Calculated properties

compound; space group; system; theory; remark; result; expt.
TiGeO4; Pmmm; -; PBE; -; volume per atom 10.3 Å³ per atom; -
Li2CaI4; P-42m; -; HSE06; -; calculated band gap E_g 5.05 eV; -
ScMn2SbO6; Fm-3m; -; PBE; not the ground state; calculated band gap E_g 0.69 eV; -
L10 IrMn; -; -2.4% biaxial strain in the (110) plane; PBE; -; "electronic DOS in a window of about ±0.4 eV centered on the Fermi energy 0.991 states/eV per atom; maximum local spin moment 2.229 Bohr magnetons; strain energy 22.86 meV atom⁻¹; average in-plane normal stress (+ tensile, − compressive) -12.17 GPa"; -
CsCaBr3; P63/mmc; -; PBE; -; "calculated density 3.424 g/cm3; average nearest-neighbor distance 3.122 Å; unit cell dimension a 7.987 Å; length of lattice vector c 7.244 Å; mean distance between the calcium site and the 6 closest atoms 2.904 Å"; CsCaBr3 (Pm-3m): density = 3.72 g/cm³ (Eu2+-doped)
VSeTe; -; sheet, +3% uniaxial strain along a shortest lattice vector, other dimensions held; r2SCAN+rVV10; -; E_vac − E_CBM 5.22 eV; -
Ga3Al2As5; R3m; -; r2SCAN; -; conduction-band effective mass 0.08 m_e; -
HfSn3S7Se; P3m1; at 3 GPa; PBE+D3(BJ); -; "unit cell dimension a 3.629 Å; length of lattice vector c 22.16 Å; calculated density 5.507 g/cm3; average nearest-neighbor distance 2.564 Å; minimum first-shell coordination distance d_min of Sn 2.561 Å; first-shell Sn bond distance (max.) 2.661 Å"; -
ordered Ba0.8Sr0.2VO3; P1; -; r2SCAN; -; magnetic moment 0.12 μB per atom; -
ordered Hg0.25Zn0.75S0.5Te0.5; P3m1; -; Stillinger-Weber (force field); -; C44 23.58 GPa; -
AgNiF4; Cmmm; -; PBE+U; -; maximum local spin moment 1.686 Bohr magnetons; -
Zn4Te3S; Cm; -; PBEsol; -; conduction-band effective mass 0.12 m_e; -